{"formula": "1L MoS2 with a monoclinic Nb2O5(100) overlayer", "xc": "r2SCAN+rVV10", "remark": "it rests on a soft mode; this method missed its lab check", "static permittivity of the film along the normal": 39.5}
{"formula": "C in place of Si at the interface of NiSi(100) on Si(111)", "case": "1.3×10¹⁴ per cm²", "xc": "HSE06", "remark": "another sort of site lies lower; an idealized interface; the same calculation in r2SCAN failed its lab check", "electron barrier [eV]": 0.55, "hole barrier [eV]": 0.60}